DFT results

1. ZrTiO4 (zirconium titanate) in #115: RPBE (remark: doubtful) mean electron effective mass 1.05 electron masses
2. SnGeSi2O8 in Pm: DFT-r2SCAN mean electron effective mass 0.36 electron masses
3. potassium lanthanum hafnium oxide KLaHf2O6 in #121: DFT-r2SCAN (remark: doubtful) mean electron effective mass 2.07 electron masses
4. strontium lead hafnium oxide SrPbHf2O6 in #121: AM05 (remark: doubtful) mean electron effective mass 0.45 electron masses
5. GeN4Si2 in #11, at 10 GPa: vdW-DF-C09 mean electron effective mass 0.48 electron masses
6. Cd4S6Si in #9, +3.6% shear strain between [010] and [100]: DFT-PBEsol mean electron effective mass 0.18 electron masses
7. SI in Aea2, on the lattice of SBr: r2SCAN+D3(BJ) mean electron effective mass 0.55 electron masses
8. Y2GeSiO7 in C2/m, -3% uniaxial strain along [100]: DFT-PBEsol mean electron effective mass 0.48 electron masses